DFT results

Al5Ag3Ba (Cmcm, orthorhombic) | DFT-r2SCAN | ρλ product along the least favorable axis: 31.3 ×10⁻¹⁶ Ω m²
Al2TiSc (P4/mmm, tetragonal) | DFT-r2SCAN | ρλ product along the least favorable axis: 12.1 ×10⁻¹⁶ Ω m² | current spin polarization: 4 %
Sn2Ni2Sb (P2_1/m, monoclinic) | DFT-r2SCAN | ρλ product along the least favorable axis: 21.0 ×10⁻¹⁶ Ω m²
Al6Pd5 (Immm, orthorhombic) | DFT-r2SCAN | ρλ product along the least favorable axis: 16.1 ×10⁻¹⁶ Ω m²
ZnIrCa2 (R3m, rhombohedral) | r2SCAN+rVV10 | ρλ product along the least favorable axis: 18.1 ×10⁻¹⁶ Ω m²
scandium monogermanide (ScGe) (Immm, orthorhombic) | DFT-r2SCAN | ρλ product along the least favorable axis: 38.9 ×10⁻¹⁶ Ω m²
GaNb2Ti2C3 (P6_3/mmc, hexagonal) | DFT-r2SCAN | ρλ product along the least favorable axis: 16.0 ×10⁻¹⁶ Ω m²
Al3IrNi2Ti3 (P-62m, hexagonal) | DFT-r2SCAN | ρλ product along the least favorable axis: 79.4 ×10⁻¹⁶ Ω m² | current spin polarization: 25 %